Computed values

Sc2Cr3O12 (space group Ia-3d) was studied in r²SCAN, quasi-harmonic to first order, where its average Grüneisen parameter at room temperature (r2SCAN) equals 0.35 and its thermal pressure coefficient αK_T at room temperature calculated with r²SCAN equals 0.70 MPa/K.